First-principles data

## Hf3Re [Immm]
r2SCAN results
heat of formation: -0.23 eV per atom

## Ba7Cu24ZnO32 [P1]
r2SCAN+U results
heat of formation: -1.27 eV per atom

## K4Nb3O10 [I4/mmm]
r2SCAN results
heat of formation: -2.57 eV per atom

## MgSiSbP [I212121]
r2SCAN results
heat of formation: -0.27 eV per atom

## TbFeSi [P4/nmm]
r2SCAN+rVV10 results
heat of formation: -0.57 eV per atom

## Cu2ZnSnTe3Se [Cm]
HSE06 results
heat of formation: -0.39 eV per atom

## Ca3HgFe12Ti16O48 [R3]
r2SCAN+U results
heat of formation: -2.69 eV per atom

## NiAs-type titanium arsenide
PBEsol results
heat of formation: -0.96 eV per atom

## Zr5Te6 [P-3m1]
r2SCAN+rVV10 results
heat of formation: -1.06 eV per atom

## Zn2C8O8N12H20BrCl3 [P1]
HSE06+D3 results
heat of formation: -0.70 eV per atom

## Hf3IrN [Cmcm]
r2SCAN results
heat of formation: -1.31 eV per atom

## infinite-layer CaCuO2
r2SCAN+U results
heat of formation: -2.05 eV per atom

## LiLaAs [P-6m2]
r2SCAN+rVV10 results
heat of formation: -1.24 eV per atom

## pyrite-type copper diselenide
r2SCAN results
heat of formation: -0.13 eV per atom
measured: CuSe2 (phase not stated): formation enthalpy = -10.3 kcal/mol (298 K)

## CaMgTi2O6 [R3]
HSE06 results
heat of formation: -3.16 eV per atom

## Cd8Zn23PtTe32 [P-42m], NM calculation
r2SCAN+rVV10 results
heat of formation: -0.48 eV per atom